{"formula": "Mo", "sg": "Im-3m", "case": "B_i-N_i defect pair, 108-site supercell, 2.45 Å apart, sharing 1 host neighbour, B beside 6 Mo, N beside 4 Mo", "xc": "r²SCAN", "relaxation volume change ΔV_rel on pairing [Å³]": -0.3, "greatest distance moved by a host atom [Å]": 0.55, "net Bader charge of boron [e]": -0.91, "minimum B-Mo distance [Å]": 1.97, "net Bader charge of nitrogen [e]": -1.45, "minimum N-Mo distance [Å]": 1.92}
{"formula": "Co", "sg": "Fm-3m", "case": "defect pair of manganese and off-center fluorine, each replacing one cobalt atom,, 108-site supercell, 3.76 Å apart, on lattice sites 4.30 Å apart, sharing 2 host neighbours, F beside 4 Co", "xc": "r²SCAN", "relaxation volume change ΔV_rel on pairing [Å³]": 0.1, "greatest distance moved by a host atom [Å]": 0.08, "net Bader charge of manganese [e]": 0.50, "minimum Mn-Co distance [Å]": 2.52, "offset Δr(Mn) from the lattice site [Å]": 0.01, "net Bader charge of fluorine [e]": -0.75}
{"formula": "Cu", "sg": "Fm-3m", "case": "Rh-H pair (Rh on Cu's site and interstitial H), 108-site supercell, 1.73 Å apart, sharing 4 host neighbours, H beside 5 Cu", "xc": "r²SCAN", "relaxation volume change ΔV_rel on pairing [Å³]": 0.5, "greatest distance moved by a host atom [Å]": 0.08, "net Bader charge of rhodium [e]": -0.39, "minimum Rh-Cu distance [Å]": 2.55, "offset Δr(Rh) from the lattice site [Å]": 0.03, "net Bader charge of hydrogen [e]": -0.22}
{"formula": "Ru", "sg": "P63/mmc", "case": "Si_Ru-H_i pair, 96-site supercell, 3.30 Å apart, sharing 3 host neighbours, H beside 6 Ru", "xc": "r²SCAN", "relaxation volume change ΔV_rel on pairing [Å³]": -0.1, "greatest distance moved by a host atom [Å]": 0.05, "net Bader charge of silicon [e]": 0.34, "minimum Si-Ru distance [Å]": 2.64, "offset Δr(Si) from the lattice site [Å]": 0.01, "net Bader charge of hydrogen [e]": -0.20}
{"formula": "NiSi", "sg": "Pnma", "case": "As-As pair (As on Si's site), MnP type structure, 96-site supercell, 3.19 Å apart, on lattice sites 3.16 Å apart, sharing 2 host neighbours", "xc": "r²SCAN", "relaxation volume change ΔV_rel on pairing [Å³]": 0.0, "greatest distance moved by a host atom [Å]": 0.06, "net Bader charge of arsenic [e]": -0.13, "minimum As-Ni distance [Å]": 2.29, "offset Δr(As) from the lattice site [Å]": 0.03}
{"formula": "Rh", "sg": "Fm-3m", "case": "Al_Rh-N_i pair, 108-site supercell, 4.27 Å apart, sharing 1 host neighbour, N beside 6 Rh", "xc": "r²SCAN", "relaxation volume change ΔV_rel on pairing [Å³]": -0.2, "greatest distance moved by a host atom [Å]": 0.12, "net Bader charge of aluminum [e]": 2.08, "minimum Al-Rh distance [Å]": 2.62, "offset Δr(Al) from the lattice site [Å]": 0.02, "net Bader charge of nitrogen [e]": -0.88}